First-principles data

In the lab, W (Pm-3n) shows a = 5.051 Å (β-W (A15)) and a density of 19.1 g/cm³ (β (A15, Cr3Si type), pycnometric).
Q: What does r2SCAN give for cubic W (space group No. 223)?
A: The lattice parameter along the a axis is 5.053 Å, the density ρ is 18.93 g cm⁻³, the ⟨dNN⟩ is 2.601 Å, the shortest W–X distance (X in the first shell) is 2.527 Å and the maximum distance from W to its first-shell neighbors is 3.094 Å.

Task: estimate the PBEsol result for SnGeSeTe (space group P4mm).
Answer: lattice parameter along the a axis 4.193 Å, c lattice constant 6.165 Å, density ρ 6.096 g cm⁻³, ⟨dNN⟩ 2.771 Å, shortest Ge–X distance (X in the first shell) 2.562 Å and maximum distance from Ge to its first-shell neighbors 2.562 Å

Q: What does r2SCAN give for orthorhombic Ca₃YLu₂Rh₆ (space group No. 65)?
A: The lattice parameter along the a axis is 4.768 Å, the lattice parameter b is 14.32 Å, the c lattice constant is 6.803 Å, the density ρ is 8.411 g cm⁻³ and the ⟨dNN⟩ is 2.877 Å.

Task: estimate the r2SCAN result for monoclinic Sc₆As₂PS₃ (space group No. 12).
Answer: lattice parameter along the a axis 6.522 Å, lattice parameter b 11.30 Å, c lattice constant 6.518 Å, density ρ 4.011 g cm⁻³, ⟨dNN⟩ 2.630 Å and conventional unit-cell parameter β 109.5 degrees

Q: What does PBEsol give for orthorhombic Ti₄ZnCoN₂ (space group No. 38) (biaxial ε∥ = -2.4%, (010) plane)?
A: The lattice parameter along the a axis is 4.043 Å, the lattice parameter b is 2.966 Å, the c lattice constant is 15.12 Å, the density ρ is 6.295 g cm⁻³, the ⟨dNN⟩ is 2.126 Å and the shortest Ti–X distance (X in the first shell) is 2.016 Å.

Q: What does rVV10 give for trigonal Hf₂SnSe₄Te₂ (space group No. 156)?
A: The lattice parameter along the a axis is 3.897 Å, the c lattice constant is 19.41 Å, the density ρ is 6.811 g cm⁻³ and the ⟨dNN⟩ is 2.781 Å.

Task: estimate the r2SCAN result for MgPb3SnS5 (space group R3m).
Answer: lattice parameter along the a axis 4.080 Å, c lattice constant 50.81 Å, density ρ 6.290 g cm⁻³ and ⟨dNN⟩ 2.867 Å

Task: estimate the r2SCAN result for tetragonal WSb₂ (space group No. 140).
Answer: lattice parameter along the a axis 6.612 Å, c lattice constant 5.752 Å, density ρ 11.29 g cm⁻³, ⟨dNN⟩ 2.881 Å and mean interatomic distance between tungsten and its 10 nearest neighbouring atoms 2.882 Å